Crystal & Symmetry & Theory & Result & measured \\
\hline
trigonal YbMg2Bi2 & P-3m1 & r²SCAN+rVV10 & D_calc 7.27 g/cm³; signed distance to the hull of all other phases (positive above) -82 meV/atom; crystal binding energy relative to isolated atoms 2.84 eV per atom & - \\
La5Au2 & C2/c & r2SCAN meta-GGA & D_calc 7.82 g/cm³; signed distance to the hull of all other phases (positive above) 24 meV/atom; crystal binding energy relative to isolated atoms 4.30 eV per atom; electronic density of states at the Fermi level N(EF) 1.03 per eV per atom & - \\
monoclinic Mg2Si2AsP3 & C2 & r2SCAN meta-GGA & D_calc 2.64 g/cm³; signed distance to the hull of all other phases (positive above) 2 meV/atom; crystal binding energy relative to isolated atoms 3.72 eV per atom & - \\
orthorhombic Ba2CdAs2 & Cmc21 & r2SCAN meta-GGA & D_calc 5.42 g/cm³; signed distance to the hull of all other phases (positive above) -70 meV/atom; crystal binding energy relative to isolated atoms 3.34 eV per atom & - \\
tetragonal LaIrGe & I41md & r2SCAN meta-GGA & D_calc 9.84 g/cm³; signed distance to the hull of all other phases (positive above) 5 meV/atom; crystal binding energy relative to isolated atoms 5.91 eV per atom; electronic density of states at the Fermi level N(EF) 0.37 per eV per atom & - \\
Y2Ir2Ge & C2/c & r2SCAN meta-GGA & D_calc 10.48 g/cm³; signed distance to the hull of all other phases (positive above) 5 meV/atom; crystal binding energy relative to isolated atoms 6.22 eV per atom; electronic density of states at the Fermi level N(EF) 0.67 per eV per atom & - \\
orthorhombic La4GaSi3 & Pmm2 & r2SCAN meta-GGA & D_calc 5.55 g/cm³; signed distance to the hull of all other phases (positive above) 3 meV/atom; crystal binding energy relative to isolated atoms 4.86 eV per atom; electronic density of states at the Fermi level N(EF) 0.50 per eV per atom & - \\
Bi6O8S & R-3 & r2SCAN meta-GGA & D_calc 8.37 g/cm³; signed distance to the hull of all other phases (positive above) 26 meV/atom; crystal binding energy relative to isolated atoms 3.80 eV per atom & - \\
Y3VO6 & R-3 & r²SCAN+U & D_calc 5.05 g/cm³; signed distance to the hull of all other phases (positive above) 22 meV/atom & - \\
cubic CaCu3Fe2Sb2O12 & Pn-3 & r²SCAN+U & D_calc 6.10 g/cm³; signed distance to the hull of all other phases (positive above) 9 meV/atom & - \\
LaBO3 & Pnma & r2SCAN meta-GGA & D_calc 5.30 g/cm³; signed distance to the hull of all other phases (positive above) -69 meV/atom; crystal binding energy relative to isolated atoms 7.07 eV per atom & LaBO3 (high-temperature monoclinic, P21/m): density = 5.06 g/cm³ (directly measured density) \\
triclinic barium metasilicate & P-1 & r2SCAN meta-GGA & D_calc 4.37 g/cm³; signed distance to the hull of all other phases (positive above) 28 meV/atom; crystal binding energy relative to isolated atoms 6.26 eV per atom & BaSiO3 (monoclinic): density = 4.4 g/cm³ \\
rhombohedral SmZnPO & R-3m & r2SCAN meta-GGA & D_calc 6.34 g/cm³; signed distance to the hull of all other phases (positive above) -79 meV/atom & - \\
orthorhombic Li5InS4 & Pmmn & r²SCAN+rVV10 & D_calc 2.43 g/cm³; signed distance to the hull of all other phases (positive above) 31 meV/atom; crystal binding energy relative to isolated atoms 3.63 eV per atom & - \\
trigonal strontium orthogermanate & P-3m1 & r2SCAN meta-GGA & D_calc 4.31 g/cm³; signed distance to the hull of all other phases (positive above) 126 meV/atom; crystal binding energy relative to isolated atoms 5.31 eV per atom & - \\
tetragonal ZnSiBi2 & I-42d & r²SCAN+rVV10 & D_calc 7.05 g/cm³; signed distance to the hull of all other phases (positive above) 220 meV/atom; crystal binding energy relative to isolated atoms 2.68 eV per atom; electronic density of states at the Fermi level N(EF) 0.01 per eV per atom & - \\